We ran GGA-PBEsol on FrO4Rb2Ta (I-42m, No. 121) (-1% (001) biaxial strain) and found that its softest optical mode frequency at q = 0 (negative if unstable) is -42.81 cm-1, its relative permittivity ε_r (electronic contribution, averaged over directions) is 2.924, its isotropically averaged refractive index n(λ → ∞) is 1.710 and its n_e − n_o is -0.012.

We ran PET-MAD-S 1.6 (machine-learned potential) on ordered ZrSiTe0.5Se0.5 (P4mm, No. 99) and found that its softest optical mode frequency at q = 0 (negative if unstable) is 84.94 cm-1.

When BiNbO4 (Cmc2_1, No. 36) is calculated with SevenNet-l3i5 (machine-learned potential), the softest optical mode frequency at q = 0 (negative if unstable) is -94.74 cm-1.

When Cs2Mg2S4Sr (C2/m, No. 12) (+0.8% (001) biaxial strain) is calculated with HSE06 hybrid DFT, the softest optical mode frequency at q = 0 (negative if unstable) is 34.88 cm-1.

When Cd3SSe2 (P3m1, No. 156) is calculated with r2SCAN meta-GGA, the softest optical mode frequency at q = 0 (negative if unstable) is 22.16 cm-1.

We ran GGA-PBEsol on Cu2TiS3 (C2/m) and found that its softest optical mode frequency at q = 0 (negative if unstable) is 51.71 cm-1, its Tr(κ_L)/3 at 300 K is 1.859 W m-1 K-1 and its average lattice thermal conductivity of the isotopically pure crystal at 300 K is 1.866 W m-1 K-1.

When CuGaMgSe3 (Cm, No. 8) is calculated with GGA-PBEsol, the softest optical mode frequency at q = 0 (negative if unstable) is 50.51 cm-1, the Tr(κ_L)/3 at 300 K is 5.868 W m-1 K-1 and the average lattice thermal conductivity of the isotopically pure crystal at 300 K is 5.963 W m-1 K-1.

We ran r2SCAN meta-GGA on ordered Ga0.8Al0.2P0.8Sb0.2 (Imm2, No. 44) and found that its softest optical mode frequency at q = 0 (negative if unstable) is 68.81 cm-1.